4Hb-TaS₂ [P6₃/mmc], Ta-site Gd (GdTa) (site 2 of 2), 6.25% Gd substitution
functional: mTASK
remark: doubtful: the cells may be in different spin or electronic states, so their differences needn't come from the stated change
density of states within about 0.4 eV of the Fermi level: 0.328 states/eV per atom
spin polarisation near the Fermi level: 22.17 %
net spin moment of the cell: 3.357 μB

AuRbCsP [P2_1/m], potassium dopant on a rubidium site, sublattice concentration 1/8
functional: DFT-HSE06
substitution energy: -0.03 eV

monoclinic In₃BiSe₆ [P2₁/m]
functional: DFT-HSE06
calculated smallest direct gap: 1.841 eV

orthorhombic Y₂Se₃ [Fddd], (001) face, 18.1 Å thick layer
functional: DFT-PBEsol
ionization potential: 5.14 eV

Tl2PdClBr3 [Amm2], (010) surface, 20.2 Å film
functional: optB88-vdW
electron affinity: 4.26 eV

FeIn2Se4 [I-42m], Li substituting for Fe, 1 in 5
functional: HSE12s
net spin moment of the cell: 15 μB
largest spin moment on one atom: 3.624 μB

tetragonal Co₄Ca₂Ge₃P [P4mm]
functional: DFT-PBEsol
elastic constant C13: 82.25 GPa
elastic constant C33: 158.6 GPa
elastic constant C44: 79.57 GPa
largest spin moment on one atom: 0.235 μB
Poisson's ratio (Hill average): 0.245

orthorhombic RuHfSi [Pnma], (100) face, 9.5 Å thick layer
functional: DFT-PBEsol
work function: 4.81 eV

tetragonal Ga₅MoSc₂ [I4mm], (100) face, 6.1 Å thick layer
functional: DFT-r2SCAN
density of states within about 0.2 eV of the Fermi level: 0.601 states/eV per atom

MgRhPdZn [F-43m], (110) surface, 8.6 Å film
functional: MVS
work function: 4.35 eV

orthorhombic PtZrSi₂ [Cmcm], (001) face, 3.9 Å thick layer
functional: DFT-HSE06
remark: doubtful: it includes the strain energy of another functional's geometry
surface energy: 1.69 J/m²

tetragonal LiRbTe [P4/nmm], neutral interstitial O atom (Oᵢ), simulation box of 48 atoms
functional: DFT-HSE06
calculated widest gap near the Fermi level: 2.904 eV
calculated gap between filled and empty levels: 2.904 eV